DFT results

Formula & Symmetry & Case & Functional & Remark & Result \\
\hline
HfZr2N3 & P21/m & - & rev-vdW-DF2 & doubtful: it includes the strain energy of another functional's geometry & formation energy per atom -1.97 eV atom⁻¹ \\
ScSbSeTe2 & - & As at the Se position in a sheet, 1 out of 4 & HSE06 hybrid DFT & - & calculated maximum gap around the Fermi energy 1.084 eV; calculated E_LUMO − E_HOMO 0.000 eV \\
NbW2Mo & Immm & (010) surface, 9.0 Å film & HISS & - & E_vac − E_F 4.71 eV \\
Mg14InBi & P4/mmm, No. 123 & neutral native Mg interstitial, supercell size: 32 atoms, reference: pure elements & r2SCAN meta-GGA & - & E_form 2.01 eV \\
NaLuO2 & R-3m, No. 166 & (10-10) face, 9.5 Å thick film & r²SCAN+D3(BJ) & doubtful: it includes the strain energy of another functional's geometry & E_surf 2.14 J/m^2 \\
Zr2C & P-3m1, No. 164 & neutral C vacancy, simulation box of 27 atoms & TM & - & average DOS within approximately ±0.4 eV of the Fermi level 0.865 states/eV per atom \\
Cs2Cd2SPo2 & C2/m, No. 12 & (010) face, 11.8 Å thick film & r2SCAN meta-GGA & - & calculated smallest direct gap 1.788 eV \\
Sc5GaN6 & C2/m, No. 12 & (010) face, 14.1 Å thick film & r2SCAN meta-GGA & - & EA 2.64 eV \\